Calculated properties

Cs5I4Br (I4/m) by r2SCAN+rVV10 => net magnetic moment μ 0.00 μB/atom
(H3O)Na2(HSO4)(SO4)·H2O (P1) by r2SCAN => net magnetic moment μ 0.00 μB/atom
Rb2HfF6 (I4/m) by HSE06 => net magnetic moment μ 0.00 μB/atom
barium zirconium nitride BaZrN2 (P4/nmm, tetragonal) by r2SCAN => net magnetic moment μ 0.00 μB/atom